First-principles data

- Li9BiSb2 (001) surface in Immm, no. 71, 13.9 Å slab: LDA calculated smallest direct gap 0.845 eV
- In2BP3 in I-4m2, (100) surface, 7.5 Å film: sX-LDA calculated smallest direct gap 0.604 eV
- Cd5S3Te2 in R3m, no. 160: HSE06 calculated smallest direct gap 0.693 eV
- Ba2CaS3 in Immm, no. 71: N12-SX calculated smallest direct gap 3.359 eV
- CuSe2Cl in P21/c, sheet, 5 layers: r2SCAN+D3(BJ)-ATM calculated smallest direct gap 0.883 eV; vs observed: bulk CuSe2Cl (P21/c): optical gap = 1.6 eV (single crystal, 298 K, spectral reflectance)
- SnO2 in P-3m1, no. 164, two-dimensional crystal, number of layers: 2: HSE06@PBE calculated smallest direct gap 4.373 eV; vs observed: bulk SnO2 (rutile, P42/mnm): band gap = 3.5 eV
- YScN2 in I41/amd, (110) surface, 13.3 Å film: HSE06 calculated smallest direct gap 1.661 eV
- Hg2Zn2SeTe3 in P3m1, no. 156: HSEsol calculated smallest direct gap 0.211 eV
- BeHgS2 (100) surface in Pmn2_1, no. 31, 5.5 Å slab: HSE06 calculated smallest direct gap 3.103 eV
- GaAlNP in Pmc21, (110) surface, 6.1 Å film: HISS calculated smallest direct gap 3.813 eV
- β-AgAlO2 (100) surface, 5.3 Å slab: LDA calculated smallest direct gap 1.861 eV
- perovskite LuGaO3 (100) surface, 8.3 Å slab: HSE06 calculated smallest direct gap 4.022 eV